Task: estimate the r2SCAN meta-GGA result for Zr₄Au₃ in I4/mmm.
Answer: average partial charge on gold by Bader partitioning -1.23 e

Q: What does r2SCAN meta-GGA give for LiEuCu₂F₈ in I422?
A: The effective density of states at the valence band edge at 300 K is 6.4e+20 cm^-3, the ΔE to next VB (same spin) is 0.01 eV and the depth of the opposite-spin valence-band top below the VBM is 0.17 eV.

Q: What does r²SCAN+rVV10 give for K₃NaNp₂Se₆ in C2/m?
A: The average QTAIM atomic volume of K is 21.6 Å3, the average QTAIM atomic volume of Na is 9.8 Å3, the average QTAIM atomic volume of Np is 20.5 Å3 and the average QTAIM atomic volume of Se is 39.3 Å3.

Task: estimate the r2SCAN meta-GGA result for YSc₅Au₆ in Immm.
Answer: Fermi-level DOS projected onto Y 4d orbitals (per eV per Y atom) 0.80, Fermi-level DOS projected onto Sc 3d orbitals (per eV per Sc atom) 0.80 and Fermi-level DOS projected onto Au 5d orbitals (per eV per Au atom) 0.090

Task: estimate the r²SCAN+rVV10 result for iridium(III) iodide in R-3.
Answer: I-site V_zz -67.5 ×10²¹ V/m², electric field gradient asymmetry η at the iodine nucleus 0.32, size of the I NMR quadrupolar coupling C_Q 1122 MHz and maximum iodine nuclear quadrupole resonance (NQR) frequency 330 MHz

Q: What does r²SCAN+rVV10 shifted to the HSE06 gap give for Cs₂Rb₃InCl₆ in C2/m?
A: The refractive index in the long-wavelength limit is 1.66, the high-frequency relative permittivity is 2.76, the 589 nm refractive index is 1.70, the zero-frequency electronic birefringence Δn(0) is 0.004, the Δn at 589 nm is 0.004 and the V-number is 27.

Q: What does r2SCAN meta-GGA give for TaPd₉Sn₂ in P4/mmm?
A: The R(450 nm) is 57 %, the R(550 nm) is 64 %, the R(633 nm) is 64 % and the R(650 nm) is 64 %.

Task: estimate the r2SCAN meta-GGA result for Sc₅NiAl₄ in P4/mmm.
Answer: hyperbolic bandwidth 0.00 eV and average interband ε₂ between 800 and 2500 nm 26

Task: estimate the r²SCAN+rVV10 result for AuAlTe₂ in Cc.
Answer: incompressibility 20 GPa

Q: What does r2SCAN meta-GGA give for ZrNbMn4 in R3m?
A: The incompressibility is 87 GPa.

Q: What does r2SCAN meta-GGA give for Mg2Ga in Cmcm?
A: The plasma frequency is 6.68 eV, the √⟨v_F²⟩ is 9.95 ×10⁵ m/s, the electrical resistivity times electron MFP is 11.9 ×10⁻¹⁶ Ω m², the minimum plasma frequency is 5.09 eV, the largest principal plasma frequency is 8.00 eV and the ρλ along the most favorable axis is 9.28 ×10⁻¹⁶ Ω m².

Task: estimate the r2SCAN meta-GGA result for divanadium nitride in Pbcn.
Answer: average QTAIM atomic volume of V 10.7 Å3 and average QTAIM atomic volume of N 9.5 Å3

Q: What does r2SCAN meta-GGA give for NdNiP in P6₃/mmc?
A: The imaginary part of the interband dielectric function at 0.5 eV is 20, the imaginary part of the interband dielectric function at 0.75 eV is 22, the imaginary part of the interband dielectric function at 1 eV is 20, the imaginary part of the interband dielectric function at 1.25 eV is 21, the imaginary part of the interband dielectric function at 1.5 eV is 15 and the imaginary part of the interband dielectric function at 2 eV is 10.

Q: What does r2SCAN meta-GGA give for CaScZn2 in P4/mmm?
A: The Fermi-level DOS projected onto Ca 3d orbitals (per eV per Ca atom) is 0.50, the Fermi-level DOS projected onto Sc 3d orbitals (per eV per Sc atom) is 1.02 and the Fermi-level DOS projected onto Zn 3d orbitals (per eV per Zn atom) is 0.010.

Task: estimate the HSE06 hybrid DFT result for Li4I2BrCl in Pmn21.
Answer: theoretical smallest valence-to-conduction band separation at the same k-point 5.48 eV, theoretical E_g^SOC 5.26 eV and theoretical smallest direct gap including spin–orbit coupling (SOC) 5.26 eV

Task: estimate the r2SCAN meta-GGA result for AgPdSn₂F₁₁ in C2/m.
Answer: antiferromagnetic ordering temperature 26 K, mean-field transition temperature T_MF 42 K, Curie–Weiss temperature -41 K, bandwidth of spin-wave excitations 11 meV, maximum magnon velocity 7.3 km s⁻¹ and min. magnon speed 2.6 km s⁻¹